Calculated properties

| Crystal | System | Method | Remark | ¹⁷O quadrupole coupling C_Q (eQV_zz/h) [MHz] | Electric field gradient asymmetry parameter |
|---|---|---|---|---|---|
| a-InGaZnO4 at a low density of 5.53 g/cm³ | O atom (neighbours Ga at 1.83 Å (which has 4 O), Ga at 1.88 Å (4 O), Zn at 2.07 Å (5 O); 3.77 Å from the defect) at an O vacancy (charge 0; the missing O was bonded to 1 In, 2 Ga and 1 Zn; nearest metals Zn at 1.5 Å, Ga at 1.7 Å, Ga at 2.3 Å, In at 2.4 Å and Ga at 3.7 Å) | LAK on r2SCAN geometries | such values missed their lab check; a learned potential made the glass | 4.71 | 0.84 |